DFT results

NbBa3As3O [Pnma] (temperature: 300 K) was studied in r2SCAN+rVV10, where its frequency at which the normalised accumulated lattice thermal conductivity for 100 nm crystallites reaches 50% equals 43 cm-1 and its frequency at which the normalised accumulated lattice thermal conductivity for 100 nm crystallites reaches 90% equals 86 cm-1.